We ran DFT-r2SCAN on Pt2InSb in P-6m2 and found that its E_form is -0.57 eV/atom. When LaY2ScS4 in P2/m is calculated with DFT-r2SCAN, the E_form is -2.21 eV/atom.